Simulation summary

* WMoN2 (P-3m1), +2.25% shear strain between [0001] and [1-100]: DFT-PBE average nearest-neighbour interatomic distance 2.165 Å, shortest W nearest-neighbour distance 2.160 Å, maximum first-shell bond length around tungsten 2.194 Å
* Ta6VSiC4 (#187): DFT-r2SCAN computed band gap 0.00 eV
* GaIn2BN4 (#6): DFT (LDA) hole effective mass mh* harmonically averaged over directions 0.300 m₀
* Cu2ScAlO4 (P-3m1): DFT-PBE (remark: doubtful) K0 146 GPa
* NiSBr (Pmmn): vdW-DF (remark: without LO-TO splitting) highest phonon wavenumber at q = 0 (without LO–TO splitting) 328 cm⁻¹
* Hf2SeTe3 (#156): LAK N(E) within ~0.2 eV of EF 0.144 states/eV per atom
* YHf2Ta (Pmm2), -2.4% biaxial strain in the (001) plane: DFT-PBE cell volume per atom 22.5 Å^3/atom
* MnNiF4 (#65): DFT-PBEsol (remark: doubtful) CBM effective mass 2.38 m₀
* Cd5S3Se2 (R3m), +3% biaxial strain in the (0001) plane: DFT (LDA) ΔE vs. the undeformed cell 13.86 meV/atom, mean in-plane normal stress in the tension-positive convention 2.841 GPa
* lanthanum digermanide (#164): DFT-PBE computed band gap 0.00 eV; vs measured: LaGe2 (phase not stated): band gap = 0 eV (a metal, no gap)
* CaH12O6Br2 (#150), ε_[0001] = -0.5%, uniaxial: DFT-PBEsol (remark: without LO-TO splitting) highest phonon wavenumber at q = 0 (without LO–TO splitting) 3513 cm⁻¹
* BaPbTi2O6 (#123), -2.25% biaxial strain parallel to (001): DFT (LDA) ΔE vs. the undeformed cell 15.94 meV/atom, mean in-plane normal stress in the tension-positive convention -9.742 GPa
* WPt (#51): DFT (LDA) formation energy per atom -0.29 eV/atom
* Hf3S4Se2 (#164), ordered, space group P-3m1, 33% unlike pairs: vdW-DF-cx cell volume per atom 22.6 Å^3/atom
* LaIrSi3 (I4mm), -2.25% biaxial strain in the (110) plane, other dimensions held: DFT-PBEsol N(E) within ~0.2 eV of EF 0.321 states/eV per atom, ΔE vs. the undeformed cell 19.04 meV/atom, mean in-plane normal stress in the tension-positive convention -7.987 GPa
* W8CoNiSi2 (#89): DFT-PBEsol cell volume per atom 14.1 Å^3/atom